Simulation summary

We ran hybrid DFT (HSE06) on Hg3SeS2 [C2] and found that its theoretical band gap is 1.80 eV.
We ran the study of a defect (r²SCAN, against HSE06's band edges) on S_N in pyrite-type SiN2 and found that its defect's formation energy in mid-gap, under the growth that favours it is 5.24 eV.
We ran DFT (r2SCAN) on the (10-1) surface plane of Ba3SrSb2O9 [P-1, #2] (remark: perhaps lowered by a distortion) and found that its surface energy is 1.09 J/m2.
We ran G0W0 from r²SCAN (with r²SCAN's spin-orbit coupling added) on ordered AlSb0.5P0.5 [I-42d, #122] and found that its theoretical least direct gap by G0W0 with spin-orbit coupling is 1.98 eV and its theoretical excess of the least direct gap over the band gap by G0W0 with spin-orbit coupling is 0.00 eV.
We ran DFT (r2SCAN) on HfTi5C3 [C2/m, #12] (remark: with most of the surface rearranged) and found that its elongation of the equilibrium shape is 1.15, its flatness of the equilibrium shape is 1.02, its share of the equilibrium shape on its main form of face is 27 %, its mean surface energy of the equilibrium shape is 2.40 J/m², its formation energy of a 5 nm particle is -0.441 eV per atom and its sphericity of the equilibrium shape is 0.94.
When Bi6WO12 [R-3, #148] is calculated with DFT (r2SCAN), the density is 9.19 g/cm³, the energy above competing phases is 12 meV/atom and the cohesive energy is 4.45 eV/atom.
We ran hybrid DFT (HSE06) on SrCuF4 [I4/mcm, #140] and found that its electronic permittivity is 2.22, its lowest optical vibration at Γ is 84 cm⁻¹ and its highest vibration at Γ, with the longitudinal shift is 546 cm⁻¹.
When LiCuZrTe3 [C2/m, #12] is calculated with DFT (r2SCAN), the density is 5.61 g/cm³, the energy above competing phases is 27 meV/atom and the cohesive energy is 3.83 eV/atom.